Computed values

We ran optB88-vdW//rev-vdW-DF2 on CCCCC(ads) → CCC(ads) + C2(ads) on δ-Ni₂Si(100) with Ni termination, axes b < a < c (remark: not checked against measurements) and found that its ΔE_rxn (species adsorbed separately) is 0.52 eV.

When the band of the skeletal bend at N bonded to two C and Mo (mixed with the skeletal bend at Mo bonded to three N and O; one mode per cell) at the reacting site after the step O-H* + Mo(NtBu)2(NMe2)2 → O-Mo(NtBu)2(NMe2)* + HNMe2 on α-cristobalite SiO2(101) with 4.9 single silanols per nm² (1.6 nm² cell) is calculated with r2SCAN+rVV10 (remark: not checked against measurements; the product may have lower forms), the infrared intensity per cell for polarization perpendicular to the surface is 0.1 km/mol.

When B on Hf's site in monoclinic HfO2 (P21/c) (net spin 1 μB at charge 0 and 0 μB at charge -1) is calculated with DFT-HSE06 (remark: it has rearranged away from the named sites; such barriers missed their lab check, and real ones can be far lower), the classical electron trapping barrier from configuration-coordinate potential energy curves, defect charge 0 before capture is 1.49 eV.

When the gas-phase dissociation allyl → CH2CHCH + H (parent molecule: allyl radical) is calculated with CCSD(T)//ωB97X-D3(BJ) (remark: not checked against measurements), the bond dissociation energy (BDE) at 0 K is 4.66 eV.

We ran ωB97M-V/SMD//B3LYP-D4 on the aqueous cleavage of the Ge-O bond of Ge(OH)3-OGe(OH)3 (a cluster model of GeO2) by HO2⁻ (keeping its O-O bond) (3 further explicit waters, etchant at 1 mol/L, associative path) (remark: this method missed its lab check) and found that its Gibbs free energy of activation ΔG‡ at 25 °C for the greatest climb from the reactants or any previously reached minimum is 46.1 kJ mol⁻¹ and its log10 of the pseudo-first-order Eyring rate constant per bond in s⁻¹ at 25 °C and 1 mol/L etchant is 4.7.

We ran DFT-r2SCAN on a V_O+2H complex in a-InZnO (In:Zn = 1:5) (mean over sites, Fermi level at the conduction band minimum, against ½O2 and ½H2) (remark: a learned potential made the glass; not checked against measurements) and found that its formation energy in charge state +2 is 2.04 eV and its formation energy in charge state 0 is 3.49 eV.

We ran scalar-relativistic CCSD(T) on a free pair of neutral indium and lanthanum atoms (lowest electronic state found, relative to the separate atoms) (remark: not checked against measurements) and found that its pair potential V(r) at r = 1.6 Å is 30.60 eV, its pair potential V(r) at r = 1.8 Å is 14.56 eV, its pair potential V(r) at r = 2 Å is 6.462 eV, its pair potential V(r) at r = 2.2 Å is 2.414 eV, its pair potential V(r) at r = 2.4 Å is 0.482 eV and its pair potential V(r) at r = 2.6 Å is -0.528 eV.

We ran r2SCAN+rVV10//rev-vdW-DF2 on C₂H₅* + O* → C₂H₄* + OH* on Cu(111) (remark: the same calculation in rev-vdW-DF2 missed its lab check) and found that its ETS − EIS, with the reactants adsorbed separately as the initial state is 0.77 eV.

When the reaction O-H* + HfCp(OMe)3 → O-Hf(C5H5)(OMe)2* + MeOH (HfCp(OMe)3 = (cyclopentadienyl)trimethoxohafnium) on OH-terminated amorphous Ta₂O₅ (4.7 OH nm⁻²) (1.27 nm² cell, gas at 10 Pa) is calculated with transition-state theory on HSE06-D3(BJ)//r2SCAN+rVV10 (remark: r2SCAN+rVV10 missed its lab check on sticking probabilities; includes a rearrangement of the surface; one patch of a glass that a learned potential made; the slab has a lower form; with estimated vibrations), the log₁₀ of the net reaction rate per surface site (s⁻¹) at 150 °C, side reactions ignored is 4.1, the log₁₀ of the net reaction rate per surface site (s⁻¹) at 250 °C, side reactions ignored is 4.1, the log₁₀ of the net reaction rate per surface site (s⁻¹) at 350 °C, side reactions ignored is 4.1 and the log₁₀ of the net reaction rate per surface site (s⁻¹) at 450 °C, side reactions ignored is 4.0.

When H transfer from adsorbed H₂O to adsorbed acac, giving Hacac* + OH*, on Ru(0001) (Hacac: acetylacetone (enol), acac: acetylacetonate) is calculated with optB88-vdW//rev-vdW-DF2 (remark: the same calculation in rev-vdW-DF2 missed its lab check), the ETS − EIS, with the reactants adsorbed separately as the initial state is 0.16 eV.

We ran r2SCAN ΔSCF on r2SCAN+rVV10 geometries on a surface O atom (bonded to 3 Mo, and to Si of the adsorbate; 0.3 Å above the adsorbate-free surface's top heavy atom) beside reacted SiH2Cl2 (split into ClH2Si (on O) and Cl (on Mo)) on Mo(110)-(2×1) with 0.5 ML of O in threefold hollow sites (coverage 0.89 per nm²) (remark: its lab check passed, but had no case like this; other products may be lower) and found that its Fermi-referenced O 1s XPS binding energy calibrated to a single measured peak is 531.82 eV.

We ran DFT-r2SCAN on an Oᵢ-Sn_{In} pair in bixbyite indium oxide (charge +1, on the In site with 6 O at 2.13 to 2.23 Å) (remark: such values missed their lab check, which had only other elements) and found that its ΔEB(In 3d) w.r.t. perfect bulk (initial-state approx., 1 atom, 3.1 Å from defect center) is 0.47 eV, its ΔEB(In 3d) w.r.t. perfect bulk (initial-state approx., 1 atom, 3.2 Å from defect center) is 0.27 eV, its ΔEB(In 3d) w.r.t. perfect bulk (initial-state approx., 1 atom, 3.3 Å from defect center) is 0.42 eV, its ΔEB(In 3d) w.r.t. perfect bulk (initial-state approx., 1 atom, 3.4 Å from defect center) is 0.45 eV, its ΔEB(In 3d) w.r.t. perfect bulk (initial-state approx., 1 atom, 3.5 Å from defect center) is 0.40 eV and its ΔEB(In 3d) w.r.t. perfect bulk (initial-state approx., 1 atom, 4.0 Å from defect center) is 0.51 eV.